Simulation summary

compound, symmetry, theory, one-dimensional rms displacement of Zn atoms at 298 K [angstrom], one-dimensional rms displacement of Co atoms at 298 K [angstrom], one-dimensional rms displacement of Ir atoms at 298 K [angstrom], one-dimensional rms displacement of O atoms at 298 K [angstrom]
IrCoZnO6, #163, r2SCAN+U, 0.083, 0.061, 0.057, 0.075